Calculated properties

Ga$_{2}$MnV$_{3}$C$_{2}$ in P3m1, $\mathrm{Ti_{Mn}}$, 1 of 4 replaced by PBEsol+DMFT -> largest persistent d-electron local moment in the paramagnet 1.461 Bohr magnetons, largest equal-time local magnetic moment of any d shell 2.394 Bohr magnetons
Pd6AuIn5 in Immm, (001) surface, 20.5 Å film by DFT-PBEsol -> work function Φ 4.57 eV
CaAg6Al6 in C2/m, Cd substituting for Ag (site 3 of 3), 1 in 12 by DFT-r2SCAN -> substitution energy E$_{sub}$ 0.50 eV
NbRhAu in I4mm, (100) surface, 8.4 Å film by DFT-HSE06 -> average DOS within approximately ±0.2 eV of the Fermi level 0.602 states/eV per atom
RhIrV$_{3}$ in Cmmm by MS-PBEl -> average DOS within approximately ±0.4 eV of the Fermi level 0.984 states/eV per atom
Au$_{4}$PdCa$_{5}$ in P4/mmm by DFT-PBEsol -> wavenumber of the lowest-lying optical phonon at the Brillouin zone centre (negative if imaginary) 32.74 cm-1
Lu4Hf3O12 in P-1 by DFT-HSE06 -> formation energy from the elements -3.69 eV per atom
fluorite-type Al$_{2}$Pt by WC -> average DOS within approximately ±0.4 eV of the Fermi level 0.383 states/eV per atom